DFT results

According to PBE+D3(BJ), trigonal HfTiSSe₃ [P3m1] (-0.75% uniaxial strain along [11-20]) has a density of electronic states g(E) within roughly 0.2 eV on either side of the Fermi level of 0.162 states/eV per atom, a strain energy of 0.541 meV atom⁻¹ and a uniaxial tensile stress (negative in compression) of -0.904 GPa.